Simulation summary

DFT (r2SCAN) run on Hf2Ba3O7 (space group I4/mmm, tetragonal), (100) surface plane, top layer Hf2Ba3O7, then Hf2Ba3O7 finished: position of filled surface states above the valence band edge = 0.69 eV, unoccupied surface-state position below the conduction band edge = 0.49 eV, direction-averaged surface stress (tensile positive) = 1.7 N/m
DFT (r2SCAN) run on double perovskite AlSr2SbO6, (311) surface plane, top layer half a plane of Sb, then SrO3 finished: position of filled surface states above the valence band edge = 0.57 eV, direction-averaged surface stress (tensile positive) = 0.8 N/m
r²SCAN+U run on CrBa2O4 (space group P21/c, monoclinic), (011) surface plane, top layer O, then O and Ba finished: position of filled surface states above the valence band edge = 0.65 eV, unoccupied surface-state position below the conduction band edge = 0.34 eV, direction-averaged surface stress (tensile positive) = 0.3 N/m
DFT (r2SCAN) run on SrPO3F (strontium monofluorophosphate) (space group P21/c, monoclinic), (010) surface plane, top layer O, then O finished: position of filled surface states above the valence band edge = 0.52 eV, direction-averaged surface stress (tensile positive) = 0.7 N/m
DFT (r2SCAN) run on Cs2NaCo(CN)6 (cesium sodium hexacyanocobaltate(III)) (space group P21/c, monoclinic), (10-1) surface plane, top layer N, then N, C and C finished: position of filled surface states above the valence band edge = 0.31 eV, direction-averaged surface stress (tensile positive) = 0.0 N/m
DFT (r2SCAN) run on Li2SrGeS4 (space group I-42m), (100) surface, ending in 2 S over Li2SrGe finished: position of filled surface states above the valence band edge = 0.11 eV, direction-averaged surface stress (tensile positive) = 0.8 N/m
r²SCAN+U run on BaCoO2 (space group P3121), (01-12) surface, ending in O over O and Co finished: position of filled surface states above the valence band edge = 0.34 eV, direction-averaged surface stress (tensile positive) = 0.1 N/m
DFT (r2SCAN) run on Ca2V2O7 (calcium pyrovanadate) (space group P-1, triclinic), (001) surface plane, top layer O, then O and CaO finished: position of filled surface states above the valence band edge = 0.22 eV, direction-averaged surface stress (tensile positive) = 0.4 N/m
DFT (r2SCAN) run on SrTm2O4 (space group Pnma), (001) surface, ending in O over O and Sr (remark: 4f levels left out) finished: position of filled surface states above the valence band edge = 0.29 eV, unoccupied surface-state position below the conduction band edge = 0.61 eV, direction-averaged surface stress (tensile positive) = -0.3 N/m
DFT (r2SCAN) run on AgMnSnS4 (space group Imma), (011) surface, ending in half a plane of Sn over Ag finished: position of filled surface states above the valence band edge = 0.11 eV, direction-averaged surface stress (tensile positive) = 0.3 N/m
DFT (r2SCAN) run on Al4ZnO7 (space group C2/c, monoclinic), (110) surface plane, top layer O, then Al finished: position of filled surface states above the valence band edge = 0.62 eV, unoccupied surface-state position below the conduction band edge = 0.55 eV, direction-averaged surface stress (tensile positive) = -1.2 N/m
DFT (r2SCAN) run on alpha-strontium phosphate, (01-15) surface plane, top layer O, then 2 O finished: position of filled surface states above the valence band edge = 0.32 eV, unoccupied surface-state position below the conduction band edge = 0.98 eV, direction-averaged surface stress (tensile positive) = 1.0 N/m
DFT (r2SCAN) run on rock salt chromium nitride, (210) surface plane, top layer CrN, then CrN finished: position of filled surface states above the valence band edge = 0.27 eV, direction-averaged surface stress (tensile positive) = 2.2 N/m
DFT (r2SCAN) run on Mn3K2S4 (space group P2/c, monoclinic), (001) surface plane, top layer half a plane of K, then Mn finished: position of filled surface states above the valence band edge = 0.45 eV, unoccupied surface-state position below the conduction band edge = 0.42 eV, direction-averaged surface stress (tensile positive) = -0.5 N/m
DFT (r2SCAN) run on spurrite Ca5Si2O11C, (010) surface plane, top layer half a plane of Ca4O2, then CaO2, CaO4, O2C, SiO, Ca2Si2O2, SiO, O2C, CaO4, CaO2, Ca4O2 and CaO2 finished: position of filled surface states above the valence band edge = 0.15 eV, unoccupied surface-state position below the conduction band edge = 1.05 eV, direction-averaged surface stress (tensile positive) = 0.3 N/m
DFT (r2SCAN) run on Mg2CaF6 (space group C2/m, monoclinic), (110) surface plane, top layer F, then F and Mg finished: position of filled surface states above the valence band edge = 0.56 eV, direction-averaged surface stress (tensile positive) = 0.9 N/m
DFT (r2SCAN) run on CrScY2S6 (space group P21/c, monoclinic), (010) surface plane, top layer S, then S and Y finished: position of filled surface states above the valence band edge = 0.15 eV, unoccupied surface-state position below the conduction band edge = 0.24 eV, direction-averaged surface stress (tensile positive) = 0.6 N/m
DFT (r2SCAN) run on CaReO4Cl·2H2O (space group Cmcm, orthorhombic), (130) surface plane, top layer O (out of ReO4), then ClH2, ReO3 (out of ReO4) and Ca finished: position of filled surface states above the valence band edge = 0.57 eV, direction-averaged surface stress (tensile positive) = 0.4 N/m
r²SCAN+U run on VTaO4 (space group P2/c, monoclinic), (010) surface plane, top layer 2 O, then V finished: position of filled surface states above the valence band edge = 0.13 eV, direction-averaged surface stress (tensile positive) = 2.6 N/m
DFT (r2SCAN) run on beta-barium hexafluorozirconate, (201) surface plane, top layer 4 F, then 2 F finished: position of filled surface states above the valence band edge = 0.33 eV, direction-averaged surface stress (tensile positive) = 1.4 N/m
r²SCAN+U run on BaNi2P2O8 (space group R-3, rhombohedral), (01-12) surface plane, top layer O, then Ni finished: position of filled surface states above the valence band edge = 0.26 eV, unoccupied surface-state position below the conduction band edge = 1.05 eV, direction-averaged surface stress (tensile positive) = 1.0 N/m
DFT (r2SCAN) run on chalcopyrite AgAlS2 (space group I-42d), (102) surface, ending in S over Ag2Al2S2 finished: position of filled surface states above the valence band edge = 0.62 eV, direction-averaged surface stress (tensile positive) = 0.2 N/m
DFT (r2SCAN) run on Ta2Li16ON8 (space group R-3, rhombohedral), (10-14) surface plane, top layer Li2N, then Li finished: position of filled surface states above the valence band edge = 0.44 eV, unoccupied surface-state position below the conduction band edge = 1.46 eV, direction-averaged surface stress (tensile positive) = -0.3 N/m
DFT (r2SCAN) run on NiNa3H5 (space group Cmcm, orthorhombic), (110) surface plane, top layer H, then Na finished: position of filled surface states above the valence band edge = 0.30 eV, direction-averaged surface stress (tensile positive) = -0.1 N/m
DFT (r2SCAN) run on LiDyP4O12 (lithium dysprosium tetraphosphate) (space group C2/c, monoclinic), (20-1) surface plane, top layer O, then O and P (remark: 4f levels left out) finished: position of filled surface states above the valence band edge = 1.52 eV, unoccupied surface-state position below the conduction band edge = 0.11 eV, direction-averaged surface stress (tensile positive) = 0.5 N/m
DFT (r2SCAN) run on IrNd2NaO6 (space group P21/c, monoclinic), (010) surface plane, top layer O, then O (remark: 4f levels left out) finished: position of filled surface states above the valence band edge = 0.14 eV, direction-averaged surface stress (tensile positive) = -0.3 N/m
DFT (r2SCAN) run on AlGaAg2O4 (space group P-3m1, trigonal), (10-11) surface plane, top layer half a plane of Ga, then O finished: position of filled surface states above the valence band edge = 0.21 eV, unoccupied surface-state position below the conduction band edge = 0.23 eV, direction-averaged surface stress (tensile positive) = 0.4 N/m
DFT (r2SCAN) run on Cu5O12P2 (space group P-1, triclinic), (100) surface plane, top layer O (out of 3 O), then O, half a plane of P, 2 O (out of 3 O) and O finished: position of filled surface states above the valence band edge = 0.12 eV, unoccupied surface-state position below the conduction band edge = 0.15 eV, direction-averaged surface stress (tensile positive) = 0.5 N/m
r²SCAN+rVV10 run on InAuSe2 (space group I-42m, tetragonal), (105) surface plane, top layer Se, then Au and In finished: position of filled surface states above the valence band edge = 0.26 eV, direction-averaged surface stress (tensile positive) = 0.1 N/m
DFT (r2SCAN) run on SnO5S (space group C2/c, monoclinic), (010) surface plane, top layer 2 O, then S, 2 O, O and 2 Sn finished: position of filled surface states above the valence band edge = 1.84 eV, unoccupied surface-state position below the conduction band edge = 0.14 eV, direction-averaged surface stress (tensile positive) = 0.5 N/m
DFT (r2SCAN) run on TiGa4O8 (space group C2/m, monoclinic), (71-1) surface plane, top layer TiGa4O8, then TiGa4O8 finished: position of filled surface states above the valence band edge = 0.78 eV, direction-averaged surface stress (tensile positive) = -1.2 N/m
DFT (r2SCAN) run on melilite-type Be2Pr2GeO7, (100) surface plane, top layer O, then Pr (remark: 4f levels left out) finished: position of filled surface states above the valence band edge = 0.15 eV, unoccupied surface-state position below the conduction band edge = 0.41 eV, direction-averaged surface stress (tensile positive) = -0.8 N/m